Relaxed structures from a DFT study of Ti on Si's site next to interstitial N in SiC (P63mc); 4H polytype, on the quasi-cubic site of Si

They can include metastable forms, forms that only their symmetry keeps from distorting, and reference structures, such as a clean host or a free molecule. Many lattices were held, and may come from another functional. Learned potentials proposed many of the starting structures, and made any amorphous part.

A supercell with the defect (80 C, 1 N, 79 Si and 1 Ti atoms, net moment 1 μB), relaxed in HSE06:
161
Lattice="-6.1558 10.6622 0 7.6948 -2.6655 -10.0772 -12.3116 -5.3311 0" pbc="T T T"
Si -0.015 -5.337 -10.068
Si -4.618 -2.664 -10.051
Si 1.537 -2.663 -10.075
Si 4.628 -2.649 -10.069
Si -9.224 -0.002 -10.073
Si -10.761 2.671 -10.072
Si -7.697 2.661 -10.075
Si -4.629 2.652 -10.068
Si -1.536 2.662 -10.075
Si 0.023 5.33 -10.068
C -6.162 -5.346 -8.202
C -3.08 -5.345 -8.199
C -7.715 -2.663 -8.205
C -1.525 -2.661 -8.199
C 1.544 -2.665 -8.19
C 4.621 -2.668 -8.19
C -9.233 -0.001 -8.184
C -6.17 0.004 -8.199
C -3.067 0.011 -8.198
C 0.001 0.002 -8.188
C 3.076 -0.001 -8.189
C -10.77 2.666 -8.185
C -7.698 2.663 -8.187
C -4.622 2.661 -8.183
C -1.537 2.671 -8.19
C 1.532 2.667 -8.192
C -6.16 5.328 -8.182
C -3.074 5.331 -8.218
C 0.006 5.335 -8.187
C -4.62 -2.666 -8.132
Si -4.621 -6.219 -7.557
Si -6.208 -3.581 -7.566
Si -3.041 -3.578 -7.571
Si 0.008 -3.554 -7.557
Si -7.698 -0.895 -7.557
Si -1.538 -0.887 -7.558
Si 1.538 -0.89 -7.558
Si 4.611 -0.896 -7.555
Si -4.62 -0.843 -7.571
Si -9.235 1.775 -7.553
Si -6.164 1.775 -7.552
Si -3.075 1.785 -7.556
Si -0.004 1.779 -7.558
Si 3.064 1.776 -7.557
Si -7.699 4.435 -7.552
Si -4.616 4.442 -7.565
Si -1.538 4.448 -7.566
Si 1.54 4.441 -7.555
Si -3.075 7.102 -7.568
Si 0.004 7.11 -7.556
C -7.722 -6.26 -5.665
C -6.327 -3.651 -5.731
C -9.284 -3.558 -5.665
C -2.926 -3.64 -5.72
C -10.779 -0.889 -5.66
C -7.702 -0.898 -5.658
C -1.538 -0.887 -5.66
C 1.533 -0.894 -5.665
C -4.617 -0.712 -5.719
C -12.308 1.778 -5.663
C -9.238 1.774 -5.658
C -6.172 1.791 -5.658
C -3.062 1.811 -5.664
C -0.016 1.78 -5.664
C -10.782 4.444 -5.659
C -7.69 4.422 -5.658
C -4.616 4.44 -5.668
C -1.534 4.458 -5.67
C -6.119 7.107 -5.665
C -3.072 7.091 -5.674
Ti -4.605 -2.657 -5.213
Si -6.198 -5.353 -5.047
Si -7.737 -2.692 -5.047
Si -1.494 -2.669 -5.04
Si -12.309 0.008 -5.04
Si -9.238 -0.003 -5.038
Si -6.169 0.016 -5.043
Si -3.06 0.041 -5.039
Si 0.002 0.004 -5.041
Si 3.068 -0.006 -5.046
Si -10.773 2.667 -5.038
Si -7.699 2.664 -5.037
Si -4.62 2.666 -5.044
Si -1.535 2.69 -5.043
Si 1.515 2.667 -5.039
Si -9.224 5.314 -5.043
Si -6.154 5.33 -5.045
Si -3.079 5.326 -5.044
Si -4.593 7.992 -5.047
Si -1.544 7.975 -5.043
N -3.904 -2.254 -3.469
C -9.246 -5.344 -3.154
C -5.044 -2.914 -3.227
C -13.855 2.632 -3.15
C -4.623 2.659 -3.151
C -1.523 2.714 -3.151
C -6.16 5.33 -3.152
C -3.083 5.321 -3.151
C -4.566 7.989 -3.157
C -10.805 -2.66 -3.146
C -7.8 -2.69 -3.149
C -12.306 0.014 -3.148
C -9.237 0 -3.144
C -6.148 -0.024 -3.145
C 0.02 0.013 -3.148
C -2.997 0.119 -3.141
C -10.769 2.667 -3.145
C -7.696 2.665 -3.147
C -12.382 5.25 -3.15
C -9.247 5.351 -3.146
C -7.549 8.008 -3.141
Si -7.727 -4.464 -2.516
Si -10.766 -4.435 -2.521
Si -9.285 -1.777 -2.515
Si -6.322 -1.789 -2.495
Si -12.312 -1.748 -2.511
Si -2.75 -1.589 -2.46
Si -13.855 0.872 -2.515
Si -10.77 0.895 -2.514
Si -7.693 0.889 -2.518
Si -4.601 0.886 -2.511
Si -1.482 0.967 -2.516
Si -15.368 3.545 -2.522
Si -12.333 3.507 -2.516
Si -9.229 3.557 -2.518
Si -6.155 3.554 -2.522
Si -3.083 3.554 -2.521
Si -10.863 6.08 -2.494
Si -7.687 6.235 -2.512
Si -4.614 6.217 -2.524
Si -6.057 8.896 -2.515
C -10.766 -4.441 -0.627
C -12.311 -1.767 -0.612
C -9.242 -1.775 -0.62
C -6.176 -1.774 -0.618
C -13.851 0.881 -0.615
C -10.773 0.889 -0.613
C -7.691 0.891 -0.626
C -4.612 0.885 -0.619
C -1.521 0.898 -0.624
C -12.314 3.543 -0.621
C -15.385 3.553 -0.627
C -9.229 3.555 -0.626
C -6.154 3.555 -0.625
C -3.08 3.551 -0.626
C -13.854 6.216 -0.619
C -10.78 6.197 -0.618
C -7.695 6.225 -0.62
C -4.62 6.222 -0.63
C -9.204 8.9 -0.631
C -6.134 8.892 -0.619
Si -13.85 -2.663 0
Si -10.776 -2.669 -0.001
Si -9.23 0.002 -0.003
Si -13.857 2.661 -0.002
Si -10.768 2.667 -0.002
Si -7.693 2.666 -0.001
Si -4.618 2.665 0
Si -6.156 5.331 -0.003
Si -3.087 5.329 -0.007
Si -10.774 7.994 -0.042
